We ran r2SCAN meta-GGA on neodymium vanadate (NdVO₄) (I4₁/amd, No. 141) (element: Li) (remark: 4f levels left out) and found that its average Li binding energy at interstitial sites is 1.27 eV per atom, its average lithium insertion voltage is 1.27 V, its relative volume change on filling with lithium is 4.1 %, its inserted Li per f.u. is 1 and its energy above competing phases after full Li insertion is 54 meV atom⁻¹.

We ran r2SCAN meta-GGA on NaMnVO₄ (sodium manganese vanadium oxide) (Cmcm, No. 63) and found that its calculated direct band gap is 2.09 eV.

We ran the RPA on formation and cohesion (on PBEsol's orbitals) on Sc3Ni3SiAs2 (P-62m) (remark: from grey As) and found that its compound formation energy from RPA total energies is -1.00 eV per atom.

When colquiriite-type LiCaFeF₆ (element: Li) is calculated with r2SCAN+U, the avg. E_bind of Li in the lattice is 6.62 eV per atom, the average voltage for complete lithium deintercalation is 6.62 V, the volume expansion on Li insertion, relative to the empty host is 0.5 %, the decomposition energy after full lithium extraction (negative if stable) is 20 meV atom⁻¹ and the cathode specific energy vs. Li metal is 818 Wh/kg.

We ran r2SCAN meta-GGA on Rb2AuI (Fm-3m) and found that its density is 5.22 g/cc and its atomization energy per atom is 2.52 eV per atom.

When Sr5IrPbGe (Fmmm) is calculated with r2SCAN meta-GGA, the mean atomic volume is 34 Å^3/atom.

We ran r2SCAN+rVV10 on nickel dioxide (NiO₂) (R3̄m, No. 166) and found that its bulk modulus is 86 GPa.

We ran r2SCAN+U on Fe₃F₈ (iron fluoride) (Amm2, No. 38) and found that its formation energy from the elements is -2.6 eV per atom.